Computed values

Compound  Symmetry  System  Method  Density of electronic states g(E) within roughly 0.2 eV on either side of the Fermi level [states/eV per atom]
RhPd8  I4/mmm  +2.25% biaxial strain parallel to (001)  SCAN+rVV10  2.058